First-principles data

With PBEsol on HSE06 geometries, we obtain for the Nb<sub>Hf</sub>–In<sub>Hf</sub> center in baddeleyite-type HfO<sub>2</sub> (charge -1, spin 1/2, about C1 symmetry, nucleus: Hf with 7 O at 2.05 to 2.25 Å, 3.3 Å from the atom with the most spin) a net spin on the atom (in its Voronoi cell) of 0.001 electrons.
Calculations on the Ga<sub>Zr</sub>–Cl<sub>O</sub> center in baddeleyite (O<sub>2</sub>Zr) (charge -1, spin 1/2, on the O site with 3 Zr at a mean 2.09 Å, about C1 symmetry, nucleus: Zr with 7 O at 2.05 to 2.30 Å, 3.29 Å from the atom with the most spin) with r2SCAN on HSE06 geometries (remark: this charge is never the stable one) yield a net spin on the atom (in its Voronoi cell) of 0.042 electrons.
With HSE, we obtain for Be on Si's site next to Sc on Si's site in 4H-SiC (space group P63mc) (4H polytype, charge -2, spin 1/2, on the hexagonal site of Si and the quasi-cubic site of Si, about Cs symmetry, nucleus: Si with 4 C at 1.86 to 1.89 Å, 4.5 Å from the atom with the most spin, mean of 2 alike) a net spin on the atom (in its Voronoi cell) of 0.008 electrons, a net s spin on the atom (in its PAW sphere) of 0.001 electrons, a net p spin on the atom (in its PAW sphere) of 0.004 electrons and a net d spin on the atom (in its PAW sphere) of 0.001 electrons.
Calculations on N on Si's site next to Se on Si's site in diamond cubic Si (space group Fd-3m) (charge 0, spin 1/2, about C3v symmetry, nucleus: Si with 4 Si at 2.36 Å, 4.45 Å from the atom with the most spin, mean of 3 alike) with DD-PBE0 on HSE06 geometries (remark: the cell is far too small for this state; sensitive to the k-mesh) yield a net spin on the atom (in its Voronoi cell) of 0.003 electrons.
With HSE, we obtain for Ti on Al's site next to Zn on Al's site in wurtzite AlN (space group P63mc) (charge +1, spin 1/2, about Cs symmetry, nucleus: Ti with 4 N at 1.89 to 1.93 Å, part of the defect, 4.95 Å from the atom with the most spin) a net spin on the atom (in its Voronoi cell) of 0.002 electrons, a net s spin on the atom (in its PAW sphere) of 0.001 electrons, a net p spin on the atom (in its PAW sphere) of 0.001 electrons and a net d spin on the atom (in its PAW sphere) of 0.001 electrons.
With HSE, we obtain for Mo on Ti's site in rutile TiO2 (space group P42/mnm) (charge -1, spin 3/2, about D2h symmetry, nucleus: Ti with 6 O at 1.90 to 2.01 Å, 2.95 Å from the atom with the most spin, mean of 2 alike) a net spin on the atom (in its Voronoi cell) of 0.051 electrons, a net s spin on the atom (in its PAW sphere) of 0.002 electrons and a net d spin on the atom (in its PAW sphere) of 0.050 electrons.
Calculations on the B<sub>C</sub>–B<sub>C</sub> center in diamond (C) (charge -1, spin 1/2, about D3d symmetry, nucleus: C with 4 C at 1.54 Å, 4.25 Å from the atom with the most spin, mean of 6 alike) with r2SCAN on HSE06 geometries yield a net spin on the atom (in its Voronoi cell) of 0.002 electrons.